Calculations on C2H4 on the Si(100)-(2×1):Cl surface, one Cl on every dimer atom (non-dissociative adsorption, θ = 0.85 nm⁻²) with rev-vdW-DF2//r²SCAN+rVV10 (remark: not checked against measurements; at best metastable, as a reacted form is lower in r2SCAN+rVV10) yield an adsorption energy (negative if bound) of -0.14 eV.

With rev-vdW-DF2, we obtain for (3-aminopropyl)triethoxysilane adsorbed on bare W(110) (coverage 0.67 per nm², intact) (remark: the same calculation in r2SCAN+rVV10 missed its lab check) an adsorption energy (negative if bound) of -2.51 eV.

With rev-vdW-DF2//r²SCAN+rVV10, we obtain for Zr(NMe2)4 adsorbed on amorphous Al2O3 with 7.2 OH per nm² (non-dissociative adsorption, θ = 0.45 nm⁻²) (remark: not checked against measurements; one small patch, and a learned potential made the glass; the surface is metastable, as it has a lower form; at best metastable, as a reacted form is lower in r2SCAN+rVV10) an adsorption energy (negative if bound) of -1.79 eV.

With RPA+rSE@PBEsol//r²SCAN+rVV10, we obtain for HNMe2 adsorbed on hydroxylated anatase TiO2(001), with 4.7 terminal OH per nm² (non-dissociative adsorption, θ = 0.78 nm⁻²) (remark: not checked against measurements; the real surface's reconstruction is left out; at best metastable, as a reacted form is lower in r2SCAN+rVV10) an adsorption energy (negative if bound) of -1.24 eV.

With RPBE-D3//r²SCAN+rVV10, we obtain for an adsorbed F atom on GaAs(110) with every outermost Ga capped by one OH and every outermost As by one H (0.74 adsorbates per nm²) (remark: not checked against measurements; a self-trapped state could be lower; the gap nearly closes, so it's sensitive to the cell and method; the surface is metastable, as it has a lower form; at best metastable, as a reacted form is lower in r2SCAN+rVV10; a bond of the surface opens) an adsorption energy (negative if bound) of -3.13 eV and an adsorption energy using one-half the total energy of free F2 as the zero of -2.15 eV.

Calculations on H2O adsorbed on GaN(0001), with OH on three in four of the top Ga atoms and H2O on the rest (non-dissociative adsorption, θ = 0.95 nm⁻²) with r²SCAN+rVV10 (remark: not checked against measurements; the slab has an unscreened polarization field; the surface is metastable, as it has a lower form; a bond of the surface opens) yield an adsorption energy (negative if bound) of -0.82 eV.

With optB88-vdW//rev-vdW-DF2, we obtain for CH2NH* on Al-terminated Al3Ta(110) (remark: the same calculation in rev-vdW-DF2 missed its lab check) an adsorption energy E_ads (negative = bound) of -1.58 eV and a formation energy referenced to gas-phase CH4, NH3 and H2 of 0.76 eV.

With rev-vdW-DF2, we obtain for the SiH4 adsorbate on Rh(111) precovered with acetylacetonate (acac) at an areal density of 1.3 nm⁻² (1.57 nm² cell, acac: acetylacetonate) (remark: this method missed its lab check on clean surfaces; it may split as it lands) an adsorption energy E_ads (negative = bound) of -0.17 eV.

With RPBE-D3//r²SCAN+rVV10, we obtain for Hf(NMe2)4 adsorbed on bare hexagonal La2O3(0001) (coverage 0.83 per nm², intact) (remark: not checked against measurements) an adsorption energy (negative if bound) of -2.04 eV.

Calculations on HCl on amorphous SiO2 with 4.1 Si-CH3 groups/nm² (non-dissociative adsorption, θ = 0.69 nm⁻²) with rev-vdW-DF2//r²SCAN+rVV10 (remark: not checked against measurements; one small patch, and a learned potential made the glass) yield an adsorption energy (negative if bound) of -0.36 eV.

Calculations on the cyclo[C(CHCH3)CHCHCHCH] ring on Ni-terminated Ni2Si(100), δ phase, axes ordered b < a < c with optB88-vdW//rev-vdW-DF2 (remark: the same calculation in rev-vdW-DF2 missed its lab check) yield an adsorption energy E_ads (negative = bound) of -2.57 eV and a formation energy ΔE_f with respect to gaseous CH4 and H2 of 5.65 eV.

Calculations on the β-Si3N4(0001) surface bearing 6.0 NH2 and 6.0 NH per nm², with adsorbed Cr(CO)6 (non-dissociative adsorption, θ = 0.67 nm⁻²) with HSE06-D3//r²SCAN+rVV10 (remark: not checked against measurements) yield an adsorption energy (negative if bound) of -0.48 eV.